Simulation summary

Crystal & Method & Remark & Result \\
\hline
film of largely disordered yttrium on a-ZrO2 & r2SCAN & a learned potential made the glass & vacuum WF of the gate electrode with the dielectric removed 3.077 eV; rigid work of separation 5.214 J/m^2 \\
P63mc ZnO(11-20) on Cmcm Ta3N5(110) & r2SCAN+rVV10 & - & work of interfacial separation 1.61 J/m^2; minimum distance across the interface d_min 1.97 Å; dipole potential step across the interface 0.19 eV \\